{"formula": "Na3OI", "sg": "Pm-3m", "case": "-2.4% biaxial strain in the (001) plane", "xc": "GW (G0W0 from PBE)", "calculated Eg [eV]": 3.35}
{"formula": "rhombohedral Li8O6Pt", "sg": "R-3, no. 148", "case": "pressure: 5 GPa", "xc": "HSE06@PBE", "calculated Eg [eV]": 4.10}